Computed values

[HSE06 hybrid DFT] Cs2F2I4Nb (No. 139): theoretical energy gap = 2.70 eV